Calculated properties

r2SCAN+U predicts that Ca₃Mn₂O₈ (R3̄m, #166) has a hole effective mass in the ab plane of 3.3 mₑ.
r2SCAN meta-GGA gives La2RhIr (Amm2) a mean net atomic charge of La from Bader analysis of 1.35 e, a mean net atomic charge of Rh from Bader analysis of -1.20 e and a mean net atomic charge of Ir from Bader analysis of -1.50 e.